Simulation summary

Task: estimate the DFT-PBE result for CaY (Pm-3m) (-1% uniaxial strain along [110]) (remark: without LO-TO splitting).
Answer: highest-frequency Γ mode without LO–TO splitting 175 cm⁻¹

Task: estimate the DFT-PBEsol result for Sc3Ga2AlN6 (Cm) (+0.8% biaxial strain in the (100) plane).
Answer: electron effective mass m* 0.31 m_0